IrCu, (100) film, about 11 Å thick ({111} on the underlying cubic axes), with Pt for the outermost Cu / TASK / density of states within about 0.2 eV of the Fermi energy 1.039 states/eV per atom
monoclinic Ge2Nb2Ni [C2/m], (100) slab, 12.8 Å film / HSE12s / density of states within about 0.2 eV of the Fermi energy 0.348 states/eV per atom
tetragonal LaPPd2Sb [P4/nmm], (100) slab, 4.5 Å film / DFT (LDA) / density of states within about 0.2 eV of the Fermi energy 0.557 states/eV per atom
tetragonal Co2Ga3V [P4/mmm], (110) slab, 7.9 Å film / DFT-r2SCAN / density of states within about 0.2 eV of the Fermi energy 0.771 states/eV per atom
4H-Ag [P63/mmc], (11-20) surface, 7.2 Å film / DFT-r2SCAN (remark: doubtful) / density of states within about 0.2 eV of the Fermi energy 0.193 states/eV per atom
orthorhombic NbNiTi [Ima2] / DFT-PBEsol / density of states within about 0.2 eV of the Fermi energy 1.060 states/eV per atom / G_VRH 48.13 GPa / E_VRH 132.7 GPa / polycrystalline Poisson's ratio ν (Hill average) 0.378 / polycrystalline P-wave velocity 5.721 km s⁻¹ / shear sound speed (polycrystalline) 2.534 km s⁻¹
tetragonal PScSr [P4/nmm], (100) slab, 10.4 Å film / DFT-r2SCAN / density of states within about 0.2 eV of the Fermi energy 0.764 states/eV per atom
monoclinic CCr2Si2Y2 [C2/m], (100) slab, 8.5 Å film / DFT-HSE06 / density of states within about 0.2 eV of the Fermi energy 0.345 states/eV per atom / spin polarization ratio near the Fermi energy 10.89 % / largest local magnetic moment (spin contribution) 3.248 μB